Computed values

| crystal | space group | system | functional | remark | result |
|---|---|---|---|---|---|
| NdAgSn | P6<sub>3</sub>mc | (11-20)-oriented surface, t<sub>film</sub> = 4.7 Å | PBEsol | - | mean distance to the nearest neighbour 2.852 Å; distance between the film's outermost nuclei 2.464 Å; shortest distance between two atoms 2.825 Å |
| Ag<sub>2</sub>CrGaF<sub>8</sub> | Cmmm | (010)-oriented surface, t<sub>film</sub> = 11.4 Å | HSE06 | - | mean distance to the nearest neighbour 1.977 Å; distance between the film's outermost nuclei 10.30 Å; shortest distance between two atoms 1.818 Å |
| Mn3Fe2Co2 | R-3m | (10-11) surface, 10.5 Å film | PBEsol | doubtful | mean distance to the nearest neighbour 2.398 Å; distance between the film's outermost nuclei 10.24 Å; shortest distance between two atoms 2.367 Å |
| Ru<sub>2</sub>GeSi | Fm-3m | (110)-oriented surface, t<sub>film</sub> = 4.2 Å | r2SCAN | - | mean distance to the nearest neighbour 2.462 Å; distance between the film's outermost nuclei 2.352 Å; shortest distance between two atoms 2.421 Å |
| SrCa<sub>2</sub>Te<sub>3</sub> | Immm | (010)-oriented surface, t<sub>film</sub> = 16.1 Å | HSE06 | - | mean distance to the nearest neighbour 3.190 Å; distance between the film's outermost nuclei 13.21 Å; shortest distance between two atoms 3.124 Å |
| NbW<sub>2</sub>Mo | Immm | (010)-oriented surface, t<sub>film</sub> = 4.5 Å | r2SCAN | - | mean distance to the nearest neighbour 2.615 Å; distance between the film's outermost nuclei 2.409 Å; shortest distance between two atoms 2.554 Å |
| Ni<sub>5</sub>Ge | Cmmm | (010)-oriented surface, t<sub>film</sub> = 10.4 Å | PBEsol | - | mean distance to the nearest neighbour 2.427 Å; distance between the film's outermost nuclei 8.517 Å; shortest distance between two atoms 2.413 Å |
| FeCo<sub>5</sub>Al<sub>6</sub> | Cmmm | (010)-oriented surface, t<sub>film</sub> = 6.0 Å | r2SCAN | - | mean distance to the nearest neighbour 2.422 Å; distance between the film's outermost nuclei 4.299 Å; shortest distance between two atoms 2.407 Å |
| Sc<sub>2</sub>Au<sub>4</sub>ZnGa | R-3m | (10-10)-oriented surface, t<sub>film</sub> = 4.0 Å | r2SCAN | - | mean distance to the nearest neighbour 2.689 Å; distance between the film's outermost nuclei 3.146 Å; shortest distance between two atoms 2.589 Å |
| ZrSnSSe<sub>3</sub> | Pm | 2D sheet, 2 layers thick | HSE06+D3 | - | mean distance to the nearest neighbour 2.614 Å; height between the outermost atoms 9.573 Å; mean spacing of the layers 6.355 Å |
| CuGeSiP3 | - | (010) film, about 8 Å thick (on the ordered crystal's own axes), with As for the outermost P | PBEsol | - | mean distance to the nearest neighbour 2.254 Å; height between the outermost atoms 6.872 Å; distance from a replaced site to the nearest atom of the rest of the film 2.299 Å |
| EuAgSeF | - | (101) thin film, t ≈ 11 Å, outermost Se atoms replaced with Te | PBEsol | - | mean distance to the nearest neighbour 2.558 Å; height between the outermost atoms 11.31 Å; distance from a replaced site to the nearest atom of the rest of the film 2.722 Å |
| Li<sub>2</sub>BaGeO<sub>4</sub> | I-42m | (100)-oriented surface, t<sub>film</sub> = 10.8 Å | HSE06 | - | mean distance to the nearest neighbour 1.916 Å; distance between the film's outermost nuclei 9.857 Å; shortest distance between two atoms 1.741 Å |
| vanadium digermanide | I4/mmm | (100)-oriented surface, t<sub>film</sub> = 8.1 Å | PBEsol | - | mean distance to the nearest neighbour 2.601 Å; distance between the film's outermost nuclei 6.570 Å; shortest distance between two atoms 2.548 Å |
| ScPtAgZn | - | (110) thin film, t ≈ 9 Å, outermost Ag atoms replaced with Au | PBEsol | - | mean distance to the nearest neighbour 2.622 Å; height between the outermost atoms 7.926 Å; distance from a replaced site to the nearest atom of the rest of the film 2.665 Å |
| TiNbAl | P6<sub>3</sub>/mmc | (10-10)-oriented surface, t<sub>film</sub> = 7.9 Å | r2SCAN | - | mean distance to the nearest neighbour 2.631 Å; distance between the film's outermost nuclei 6.652 Å; shortest distance between two atoms 2.617 Å |